Simulation summary

N-site O in wurtzite gallium nitride (biaxial ε∥ = +2% on (0001), 4.17% O) was studied in DFT (PBEsol), where its lattice parameter a equals 3.245 Å, its c lattice constant equals 5.161 Å, its average distance from the dopant site to its 4 nearest neighbors equals 2.047 Å and its volumetric strain based on volume per atom equals 0.481 %.
Ru substituting for Ir (next to 2 Ir, 2 Ni and 6 Si) in Ir2PtNiSi4 (Pm) (1 in 8) was studied in DFT (PBEsol), where its lattice parameter a equals 5.326 Å, its unit-cell parameter b equals 3.456 Å, its c lattice constant equals 6.022 Å, its average distance from the dopant site to its 10 nearest neighbors equals 2.579 Å and its volumetric strain based on volume per atom equals -0.259 %.
Within DFT (PBEsol), Au substituting for Ag (site 2 of 5) in Ag5CuSn2 (Pm) (under +0.8% of biaxial strain in the (001) plane (on the ordered crystal's own axes), 20% Au) is found to have a lattice parameter a of 5.074 Å, a unit-cell parameter b of 4.722 Å, a c lattice constant of 5.866 Å, an average distance from the dopant site to its 12 nearest neighbors of 2.921 Å and a volumetric strain based on volume per atom of -0.065 %.
Within DFT (PBEsol), Te-site I (site 1 of 3) in monoclinic ordered ZnSe0.5Te0.5 (Pm, #6) (substituted fraction x = 1/6) is found to have a lattice parameter a of 7.227 Å, a unit-cell parameter b of 4.198 Å, a c lattice constant of 10.13 Å, an average distance from the dopant site to its 4 nearest neighbors of 2.814 Å and a volumetric strain based on volume per atom of 2.196 %.